compound  system  functional  remark  result
a-In-Ga-O (cation ratio In:Ga = 3:1)  In atom (bonded to 5 O; 2.54 Å from the defect) at interstitial H (charge +1; as a hydroxyl; nearest metals In at 2.5 Å, In at 2.7 Å, In at 2.9 Å, In at 3.2 Å and In at 3.3 Å)  r2SCAN meta-GGA  such values missed their lab check, which had only other elements; a learned potential made the glass; the sign means little, as η is near 1  indium-115 quadrupolar coupling C_Q 265 MHz; EFG asymmetry parameter η 0.92
non-crystalline In–Ga–Zn oxide with [In]:[Ga]:[Zn] = 3:1:1  In atom (bonded to 5 O at 2.08 to 2.29 Å), quenched, defect-free, sample ID 6  LAK on r2SCAN geometries  such values missed their lab check, which had only other elements; a learned potential made the glass  indium-115 quadrupolar coupling C_Q -198 MHz
a-In-Zn-O (cation ratio In:Zn = 5:1)  In atom (bonded to 6 O; 3.32 Å from the defect) at interstitial H (charge -1; as H on metal; nearest metals Zn at 1.7 Å, In at 2.0 Å, Zn at 2.5 Å, Zn at 3.2 Å and In at 3.3 Å)  r2SCAN meta-GGA  such values missed their lab check, which had only other elements; a learned potential made the glass; usually not the lowest form at this charge  indium-115 quadrupolar coupling C_Q 123 MHz; EFG asymmetry parameter η 0.86
non-crystalline In–Ga–Zn oxide with [In]:[Ga]:[Zn] = 3:2:1  In atom (bonded to 6 O; 3.17 Å from the defect) at an O vacancy (charge 0; the missing O was bonded to 2 In, 1 Ga and 1 Zn; nearest metals Zn at 1.5 Å, Ga at 1.7 Å, In at 2.2 Å, In at 2.7 Å and In at 3.2 Å)  r2SCAN meta-GGA  such values missed their lab check, which had only other elements; a learned potential made the glass; the sign means little, as η is near 1  indium-115 quadrupolar coupling C_Q 277 MHz; EFG asymmetry parameter η 0.91
a-In-Ga-O (cation ratio In:Ga = 2:1)  In atom (bonded to 5 O; to 6 O without the defect; 2.71 Å from the defect) at an O vacancy holding two H (charge +2; as one H on metal and a hydroxyl; the missing O was bonded to 2 In and 2 Ga; nearest metals Ga at 1.8 Å, Ga at 1.9 Å, In at 2.7 Å, In at 3.2 Å and Ga at 3.5 Å)  r2SCAN meta-GGA  such values missed their lab check, which had only other elements; a learned potential made the glass; includes a lasting rearrangement of the glass; the sign means little, as η is near 1  indium-115 quadrupolar coupling C_Q -199 MHz; EFG asymmetry parameter η 0.98
low-density amorphous structure of InGaZnO4 at 5.53 grams per cubic centimetre  In atom (bonded to 5 O and 1 H; to 6 O without the defect; 1.89 Å from the defect) at an O vacancy holding one H (charge -1; as H on metal; the missing O was bonded to 3 In and 1 Zn; nearest metals Zn at 2.1 Å, In at 2.3 Å, In at 2.5 Å, In at 2.5 Å and In at 2.8 Å)  LAK on r2SCAN geometries  such values missed their lab check, which had only other elements; a learned potential made the glass; it may ionize in a larger cell; metals trap two of the electrons, and in HSE06 such forms are almost never as stable as charge +1; the sign means little, as η is near 1  indium-115 quadrupolar coupling C_Q -100 MHz
a-In-Zn-O (cation ratio In:Zn = 2:1)  In atom (bonded to 6 O at 2.10 to 2.28 Å), quenched, defect-free, sample ID 6  r2SCAN with semicore states  such values missed their lab check, which had only other elements; a learned potential made the glass  indium-115 quadrupolar coupling C_Q -101 MHz
non-crystalline In–Ga–Zn oxide with [In]:[Ga]:[Zn] = 2:1:3  In atom (bonded to 6 O; 3.71 Å from the defect) at an O vacancy (charge +2; the missing O was bonded to 1 In, 1 Ga and 2 Zn; nearest metals Zn at 2.2 Å, Ga at 2.3 Å, Zn at 2.4 Å, In at 2.6 Å and Zn at 3.4 Å)  r2SCAN meta-GGA  such values missed their lab check, which had only other elements; a learned potential made the glass  indium-115 quadrupolar coupling C_Q -226 MHz; EFG asymmetry parameter η 0.39